First-principles data

Q: What does DFT-PBEsol give for a neutral gallium antisite on the aluminum site (GaAl) (site 1 of 3) in ordered Ga₀.₂₅Al₀.₇₅N in P3m1, #156 (32-atom supercell at +3% (0001) epitaxial strain)?
A: The average nearest-neighbor outward relaxation at the defect site is 0.043 Å and the largest host-atom relaxation distance is 0.053 Å.

Task: estimate the DFT-PBE result for a neutral titanium-site vacancy (VTi) (next to 3 C and 3 N) in CN₂Ti₃ in P3̄m1, #164 (24-atom host supercell).
Answer: average nearest-neighbor outward relaxation at the defect site 0.068 Å and largest host-atom relaxation distance 0.096 Å

Task: estimate the DFT-PBEsol result for a neutral Y vacancy (site 3 of 3) in Y3GaAlN5 in Cm (30-atom cell).
Answer: average nearest-neighbor outward relaxation at the defect site 0.169 Å and largest host-atom relaxation distance 0.266 Å

Q: What does DFT-PBE give for a neutral gallium-site vacancy (VGa) (site 1 of 3) in ordered In₀.₅Ga₁.₅O₃ in R3, #146 (40-atom host supercell)?
A: The average nearest-neighbor outward relaxation at the defect site is 0.228 Å and the largest host-atom relaxation distance is 0.387 Å.

Task: estimate the DFT-PBEsol result for a neutral cadmium antisite on the palladium site (CdPd) in CdLa₂Pd₂ in P4/mbm, #127 (30-atom host supercell).
Answer: average nearest-neighbor outward relaxation at the defect site 0.082 Å and largest host-atom relaxation distance 0.155 Å

Task: estimate the DFT-PBEsol result for a neutral tantalum antisite on the niobium site (TaNb) in ordered Ta₀.₅Nb₀.₅P in Pc, #7 (32-atom host supercell).
Answer: average nearest-neighbor outward relaxation at the defect site -0.001 Å and largest host-atom relaxation distance 0.005 Å

Q: What does DFT-PBE give for a neutral aluminum antisite on the indium site (AlIn) in ordered In₀.₅Ga₀.₅AlO₃ in R3, #146 (40-atom host supercell)?
A: The average nearest-neighbor outward relaxation at the defect site is -0.172 Å and the largest host-atom relaxation distance is 0.234 Å.

Task: estimate the PBE+D3(BJ) result for a neutral sulfur-site vacancy (VS) (next to 3 Nb) in ordered Ta₀.₅Nb₀.₅S₂ in P6₃/mmc, #194 (36-atom host supercell).
Answer: average nearest-neighbor outward relaxation at the defect site 0.303 Å and largest host-atom relaxation distance 0.337 Å

Task: estimate the DFT-PBEsol result for a neutral Al-on-In antisite in HgInAlTe4 in I-4 (35-atom cell).
Answer: average nearest-neighbor outward relaxation at the defect site -0.161 Å and largest host-atom relaxation distance 0.162 Å

Task: estimate the DFT-PBE result for a neutral gallium antisite on the manganese site (GaMn) in Ga₂MnSe₄ in I4̄2m, #121 (28-atom host supercell).
Answer: average nearest-neighbor outward relaxation at the defect site -0.045 Å and largest host-atom relaxation distance 0.058 Å

Task: estimate the DFT-r2SCAN result for a neutral chlorine-site vacancy (VCl) (site 2 of 2) in ordered KCl₀.₈I₀.₂ in C2/m, #12 (30-atom host supercell).
Answer: average nearest-neighbor outward relaxation at the defect site 0.034 Å and largest host-atom relaxation distance 0.036 Å

Task: estimate the DFT-PBEsol result for a neutral Al vacancy in GaAlAsSb in R3m (28-atom cell).
Answer: average nearest-neighbor outward relaxation at the defect site -0.238 Å and largest host-atom relaxation distance 0.470 Å